Calculated properties

substrate-free (01-11) slab of 6 cation planes cut from hexagonal La2O3 (space group P-3m1), indexed on a 3.9 × 3.9 × 6.1 Å cell, 2×1 cell, with 3 NH3 taken up on each face per 55 Å² cell / r²SCAN+rVV10 (remark: not checked against measurements; some molecules are loosely bound and turn easily; sensitive to the arrangement of H) / magnitude of the vacuum-level offset between the two faces: 0.00 eV / IP − IP_bare (each from the bulk valence band edge and averaged over both faces): -0.81 eV
free-standing (211) slab of antipolar orthorhombic (Pbca) Hf0.5Zr0.5O2 with 5 cation layers, indexed on a 10.0 × 5.2 × 5.1 Å cell, Hf and Zr in alternate planes, with 8 H2O taken up on each face per 90 Å² cell / r²SCAN+rVV10 (remark: not checked against measurements; some molecules are loosely bound and turn easily; sensitive to the arrangement of H) / magnitude of the vacuum-level offset between the two faces: 0.42 eV